DFT results

Compound  Case  Method  Result
first transition structure for solution-phase (water) scission of the Ge–N linkage of GeF3–NHGe(OH)3, a cluster model of an oxidised germanium nitride surface, by HF  3 further explicit waters, etchant at 1 mol/L, associative path; at this point: Ge-O forms and H transfer  ωB97M-V/SMD//B3LYP-D4  Ge-N Wiberg bond order (bond to the leaving group) 0.92; intrinsic atomic orbital charge on the central Ge 1.92 e; intrinsic atomic orbital charge on the leaving N -1.10 e; Ge-O Wiberg bond order (forming bond) 0.04
third transition state in the aqueous cleavage of the Ge-N bond of GeF3-NH2 (a cluster model of the oxidised surface of a nitride of Ge) by HF  3 further explicit waters, etchant at 1 mol/L, associative path; at this point: Ge-O forms  ωB97M-V/SMD//B3LYP-D4  Ge-N Wiberg bond order (bond to the leaving group) 0.60; intrinsic atomic orbital charge on the central Ge 1.91 e; intrinsic atomic orbital charge on the leaving N -0.75 e; Ge-O Wiberg bond order (forming bond) 0.04
first intermediate in the aqueous cleavage of the Ge-N bond of GeF3-NHGe(OH)3 (a cluster model of the oxidised surface of a nitride of Ge) by H2O2 (keeping its O-O bond)  3 further explicit waters, etchant at 1 mol/L, associative path; at this point: adduct  ωB97M-V/SMD//B3LYP-D4  Ge-N Wiberg bond order (bond to the leaving group) 0.82; intrinsic atomic orbital charge on the central Ge 1.85 e; intrinsic atomic orbital charge on the leaving N -1.09 e; Ge-O Wiberg bond order (new bond) 0.46